Calculated properties

According to DFT (r2SCAN), Cd5PbS3Se3 [Cm] (remark: doubtful) has a reciprocal of the direction-averaged inverse hole effective mass of 0.852 m_0.